HISS gives YRh2Sn (#139) a calculated bandgap of 0.0 eV. DFT (LDA) gives LuHBr2 (#194) a calculated bandgap of 3.3 eV.